Task: estimate the DFT (r2SCAN) result for H at the symmetric Σ5 (310)[001] tilt GB in W (bcc) (interstitially segregated, 3.15 solute atoms per square nanometre).
Answer: minimum H-W distance 1.95 Å, H solute Bader net charge -0.46 e and dilation normal to the GB plane relative to the clean GB 0.03 Å